Calculated properties

| compound | system | theory | remark | integrated spin magnetization in the atom's Voronoi volume [electrons] |
|---|---|---|---|---|
| silicon | point defect Rh_Si, charge 0, spin 1/2, about C3v symmetry, nucleus: Si with 4 Si at 2.34 to 2.35 Å, 2.34 Å from the atom with the most spin, mean of 3 alike | r2SCAN on HSE06 geometries | sensitive to the k-mesh | 0.011 |